{"compound": "B₃NbTi (010)", "space_group": "Cmcm, no. 63", "method": "RPBE", "remark": "on (010), next to Nb", "dissociation barrier of adsorbed NH₃ (RPBE) [eV]": 0.55, "NH₃ dissociation TS energy (RPBE) [eV]": -0.24, "RPBE energy of NH₃ fragments coadsorbed on neighboring sites [eV]": -1.97}
{"compound": "Hf3ZrO", "space_group": "C2/m", "system": "(001) surface", "method": "RPBE", "remark": "on (001), next to Hf", "dissociation barrier of adsorbed NH₃ (RPBE) [eV]": 0.65, "NH₃ dissociation TS energy (RPBE) [eV]": -0.083}